## Ho5O5Br3Cl2 (C2/m, No. 12)
HSE06 results
remark: 4f levels left out
calculated VBM–CBM gap: 5.2 eV

## Mn2CoGe2 (I4/mmm)
r2SCAN results
largest local moment: 3.33 μ_B
saturation magnetization: 0.00 T
absolute DOS spin polarization at E_F: 0.0 %
energy of the lowest non-ferromagnetic order relative to the ferromagnetic state: -70 meV per magnetic atom

## Sr2ThTiO6 (P21/c, No. 14)
r2SCAN results
volumetric mass density: 6.36 g cm⁻³
formation energy with respect to competing phases: 125 meV per atom
E_coh per atom: 6.60 eV/atom

## InTi6S8 (P-6, No. 174)
r2SCAN results
cell volume per atom: 18 Å³/atom